DFT results

Compound	Case	Method	Remark	Result
amorphous indium gallium zinc oxide with an atomic ratio of In:Ga:Zn = 5:1:3	O atom (bonded to 4 In at 2.11 to 2.58 Å), non-defective cell, melt-quench realization 3	r2SCAN with semicore states	such values missed their lab check; a learned potential made the glass; the sign means little, as η is near 1	¹⁷O quadrupolar coupling constant C_Q 0.83 MHz
B2 ScAg	-	r2SCAN with spin–orbit coupling	not checked against measurements	specific Sharvin conductance, (001) plane 0.678 ×10¹⁵ S/m²; specific Sharvin conductance, (110) plane 0.759 ×10¹⁵ S/m²; specific Sharvin conductance, (111) plane 0.801 ×10¹⁵ S/m²; direction-averaged specific Sharvin conductance 0.754 ×10¹⁵ S/m²
nitrogen–chlorine neutral-atom pair in isolation	lowest state found, referenced to the free atoms	scalar-relativistic Hartree-Fock	not checked against measurements	E_int at R = 0.8 Å 71.22 eV; E_int at R = 0.9 Å 39.25 eV; E_int at R = 1 Å 21.00 eV; E_int at R = 1.1 Å 10.75 eV; E_int at R = 1.2 Å 5.090 eV; E_int at R = 1.3 Å 2.011 eV
gaseous ZrF2(NMe2)2	name: bis(dimethylamido)difluorozirconium	ωB97M-V//ωB97X-D3(BJ)	not checked against measurements; the ion is at best metastable; a dipole-bound anion wouldn't show in this basis	EA_ad -0.02 eV
4H-SiC (P63mc) doped with phosphorus to 1.0×10²¹ cm⁻³ (2.08% of the silicon sites)	charge-neutral periodic doping, quasicubic site bonded to 4 carbon atoms, cell fixed to the undoped r2SCAN lattice, dopant site symmetry 3m, no spin-orbit interaction	TASK on r2SCAN geometries	the same calculation in HSE06 missed its lab check; another form is close in energy, and other methods may prefer it	m*_opt (undoped host, rigid bands, same electron concentration) 0.416 m_e; unscreened plasma energy of the undoped host in the rigid-band approximation at the same electron concentration 1.83 eV
bare monoclinic ZrO2(-111)	ordered monolayer of the alcohol C12H26O (R-OH → RO* + H*, R = dodecyl, H* on a surface anion)	rev-vdW-DF2	not checked against measurements; a small difference, which magnifies errors; at one density or more, protons moved, so the layer isn't quite the equation's product	reaction energy per additional molecule as coverage goes from 2.25 to 4.51 nm⁻² (negative if favourable) -2.1 eV
polar o-HfO2 with 6.25% of the cations replaced by Mg and 3.12% of the O sites left vacant as compensation	(001) film, +2% epitaxial strain, one Hf30Mg2O62 SQS supercell	LDA	not checked against measurements	mean static k value at fixed strain 22.5; out-of-plane static dielectric constant at fixed strain 23.0; ε∞ (mean) 4.99; εa at fixed strain (static, long axis) 19.9; static relative permittivity εr along the b axis at constant strain 24.7; ε33^S (static, polar axis c) 23.0
diffusion of the Co self-interstitial along the coincidence interface of B20 CoSi(001) with Ru(0001)	5:15 lattice match, 11.6° rotation, strains of 2.5% and -1.4% in Ru	r2SCAN	this method missed its lab check; an idealized interface; the defect's lowest form includes an antisite, and might come apart; the host has moments that may be an artifact; not relaxed in its magnetic state; the interface was relaxed in a higher electronic state	Em along [100] 1.89 eV; Em along [010] 1.89 eV; excess migration barrier over bulk for the easiest direction 0.49 eV; migration barrier in the easiest direction minus the bulk's, plus the segregation energy -2.37 eV